Simulation summary

MgHfO3 in Pnma was studied in r²SCAN, where its electrons per atom (filled shells, Hf 5d) equals 1.7, its band centre from the valence band top (filled shells, Hf 5d) equals -3.27 eV, its electrons per atom (filled shells, O 2p) equals 5.1 and its band centre from the valence band top (filled shells, O 2p) equals -2.13 eV.